First-principles data

formula, symmetry, case, method, remark, d(Ca–O) to the closest O atom [Å], spring constant for stretching between calcium and the closest oxygen atom [eV/Å²], Ca–O distance (2nd to 4th nearest O atoms) [Å], bond-stretching force constant between calcium and each of its 2nd to 4th closest oxygen atoms [eV/Å²], separation between calcium and its 5th closest neighboring oxygen atom [Å], Ca–O stretching force constant for the 5th nearest O atom [eV/Å²]
rhombohedral ZnInGaO₄ (indium gallium zinc oxide), R3m, "point defect Ca_Zn, ordered cell, neutral defect", DFT-HSE06, its small supercell probably lowers the symmetry, 2.16, 7.0, 2.19, 6.5, 2.43, 1.1